compound & method & remark & ΔH‡(298 K) from separated reactants on the quartet surface [kJ mol⁻¹] \\
\hline
vapor-phase ligand metathesis of RuHF$_4$ with SiH$_4$ giving RuH$_2$F$_3$ and SiH$_3$F & ωB97M-V//ωB97X-D3(BJ) & not checked against measurements & 41.3 \\